First-principles data

According to HSE06 hybrid DFT, Cr on Ga's site in InGaZnO4 (P2/m) (Ga and Zn ordered in rows, charge 0, spin 3/2, about Cs symmetry, nucleus: Ga with 5 O at 1.86 to 2.20 Å, 3.36 Å from the atom with the most spin, mean of 2 alike) has a nuclear quadrupole coupling constant (NQCC) of gallium-69 of 13.8 MHz, a quadrupolar asymmetry parameter ηQ of 0.33, a site spin magnetisation (Voronoi-cell integration) of 0.007 electrons, a s contribution to the site's PAW-sphere spin magnetisation of 0.004 electrons, a spin-up minus spin-down p occupation in the atom's PAW sphere of 0.003 electrons and a d-projected spin magnetization within the atom's PAW sphere of 0.001 electrons.
At the HSE06 hybrid DFT level, interstitial H near the interface of SiO2 on Si(111) (5.3 Å into the amorphous SiO2 from interface 2, bonded to 1 O at charge +1, bonded to 1 Si at charge -1) (remark: one site in one model; shallow levels aren't counted) shows a preferred charge state for a Fermi level at the Si valence-band edge of 1 e and an equilibrium defect charge for the Fermi level at EC of Si of -1 e.